Calculations on NaLiCrO4 [I-4] with r2SCAN meta-GGA yield an electron effective mass m* of 7.65 m_e.